PBEsol on r²SCAN geometries run on extra Li atom in borosilicate glass with four B to 15 Si, charge q = 0, average of all cells (remark: not checked against measurements; the glass is a bond-switching model; charge or spin leaves the guest in some cells; a lower path may be missing) finished: barrier to migrate 10 Å from its lowest site = 0.98 eV
PBEsol on r²SCAN geometries run on an extra Mo atom in amorphous Ta2O5, charge +5, mean over cells (remark: not checked against measurements; a learned potential made the glass; a saddle is unconfirmed; a lower path may be missing) finished: barrier to migrate 10 Å from its lowest site = 3.74 eV
r²SCAN+rVV10 on r²SCAN geometries run on single La interstitial in H-free a-SiOC containing 9% C, charge q = +1, average of all cells (remark: not checked against measurements; the glass is a bond-switching model; an electronic state is unsure; a lower path may be missing; charge or spin leaves the guest in some cells) finished: barrier to migrate 10 Å from its lowest site = 3.33 eV
r²SCAN+rVV10 on r²SCAN geometries run on additional silver atom in the amorphous As2Se3 matrix, charge q = +1, average of all cells (remark: the same calculation in r2SCAN missed its lab check; a learned potential made the glass; the guest binds to a flaw of the glass in some cells) finished: barrier to migrate 10 Å from its lowest site = 0.61 eV
PBEsol on r²SCAN geometries run on additional germanium atom in the amorphous Al2O3 matrix, charge q = +2, average of all cells (remark: not checked against measurements; a learned potential made the glass; a lower path may be missing; a saddle is unconfirmed) finished: barrier to migrate 10 Å from its lowest site = 3.54 eV
r²SCAN+rVV10 on r²SCAN geometries run on added copper atom in amorphous SiOₓ at x = 1.5, charge q = 0, average of all cells (remark: not checked against measurements; the glass is a bond-switching model) finished: barrier to migrate 10 Å from its lowest site = 1.11 eV
r2SCAN run on an extra La atom in amorphous SiOCN with 11% H, charge +1, mean over cells (remark: not checked against measurements; the glass is a bond-switching model; a lower path may be missing) finished: barrier to migrate 10 Å from its lowest site = 3.81 eV
DD-PBE0 on r²SCAN geometries run on an extra Ni atom in amorphous SiO2, charge 0, mean over cells (remark: not checked against measurements; a learned potential made the glass; an electronic state is unsure) finished: barrier to migrate 10 Å from its lowest site = 1.29 eV
HSE06 on r²SCAN geometries run on interstitial Cu in a-Si:H with 10 at.% H, charge q = +1, average of all cells (remark: not checked against measurements; a learned potential made the glass) finished: barrier to migrate 10 Å from its lowest site = 1.13 eV
r²SCAN+rVV10 on r²SCAN geometries run on additional copper atom in the amorphous InGaZnO4 matrix, charge q = +2, average of all cells (remark: not checked against measurements; a learned potential made the glass; a saddle is unconfirmed) finished: barrier to migrate 10 Å from its lowest site = 2.19 eV
r²SCAN+rVV10 on r²SCAN geometries run on extra Mg atom in low-density amorphous SiO2, charge q = +2, average of all cells (remark: not checked against measurements; the glass is a bond-switching model) finished: barrier to migrate 10 Å from its lowest site = 1.22 eV
r²SCAN+rVV10 on r²SCAN geometries run on extra Ru atom in amorphous SiO2 with one OH group per six Si, charge q = 0, average of all cells (remark: not checked against measurements; the glass is a bond-switching model; a lower path may be missing) finished: barrier to migrate 10 Å from its lowest site = 2.06 eV